- SnAg2Cl6 (#148), (0001)-plane biaxial strain: -3%: rev-vdW-DF2 calculated direct gap Eg,dir 1.581 eV
- Fe3GeN (#63): r2SCAN magnetic moment 1.0 μ_B/atom
- SnZnAsP (#24), +3.6% axial strain in the [100] direction: OFR2 me* 0.03 mₑ
- Sc2ZnO (#166): BEEF-vdW E_form -1.6 eV per atom
- U2SbN2 (P-3m1): r2SCAN (remark: doubtful) Voigt–Reuss–Hill shear modulus 59.72 GPa, polycrystalline Young's modulus (Hill) 150.1 GPa, elastic stiffness coefficient c11 183.1 GPa, elastic stiffness coefficient c12 86.97 GPa, elastic stiffness coefficient c13 60.12 GPa, elastic stiffness coefficient c33 153.7 GPa
- MnFe2Pt2Ni (P4/mmm): AM05 (remark: not the ground state) magnetic moment 1.8 μ_B/atom
- alpha-tetrathiafulvalene (C6H4S4), (001)-plane biaxial strain: +0.5%: r²SCANh calculated direct gap Eg,dir 2.105 eV
- Co5CuAl4 (P4/mmm): r2SCAN magnetic moment 0.2 μ_B/atom